First-principles data

[rev-vdW-DF2] an adlayer of AlF on Al-terminated Ni2Al3(10-11), 1.21 nm² cell (remark: not checked against measurements; lies above a mixture of thinner and denser layers in rev-vdW-DF2): mean energy of adsorption per adsorbed species at 2.5 nm⁻² (more negative = stronger binding, zero = unbound) = -1.94 eV, mean energy of adsorption per adsorbed species at 4.1 nm⁻² (more negative = stronger binding, zero = unbound) = -1.84 eV, mean energy of adsorption per adsorbed species at 6.6 nm⁻² (more negative = stronger binding, zero = unbound) = -1.94 eV
[optB88-vdW//rev-vdW-DF2] CH2CHCHCH2 adlayer on the Ir(100) surface, simulation cell of 1.19 nm² in the surface plane (remark: a forced packing, past saturation): mean energy of adsorption per adsorbed species at 4.2 nm⁻² (more negative = stronger binding, zero = unbound) = -1.87 eV
[RPBE//rev-vdW-DF2] AlF adlayer on the Rh(100) surface, simulation cell of 1.16 nm² in the surface plane (remark: not checked against measurements; lies above a mixture of thinner and denser layers in rev-vdW-DF2): mean energy of adsorption per adsorbed species at 5.2 nm⁻² (more negative = stronger binding, zero = unbound) = -3.35 eV
[RPBE//rev-vdW-DF2] NO adlayer on the Al/Cu-terminated (101) surface of θ-CuAl2, simulation cell of 1.41 nm² in the surface plane (remark: not checked against measurements; the surface itself rearranges; at best metastable in rev-vdW-DF2): mean energy of adsorption per adsorbed species at 2.8 nm⁻² (more negative = stronger binding, zero = unbound) = -2.09 eV, mean energy of adsorption per adsorbed species at 7.1 nm⁻² (more negative = stronger binding, zero = unbound) = -1.82 eV, mean energy of adsorption per adsorbed species at 8.5 nm⁻² (more negative = stronger binding, zero = unbound) = -1.48 eV